Computed values

We ran optB86b-vdW on Rh3Co [Pm-3m] and found that its computed bandgap energy is 0.0 eV. When BaCu2O2 [I41/amd] (+2.25% shear strain between [001] and [100]) is calculated with MGGAC, the computed bandgap energy is 1.5 eV. We ran HSE06 on tetragonal Mg-Ni compound Mg2Ni [#140] and found that its computed bandgap energy is 0.0 eV. When cubic cadmium peroxide [#205] is calculated with r2SCAN+D3(BJ), the computed bandgap energy is 1.9 eV.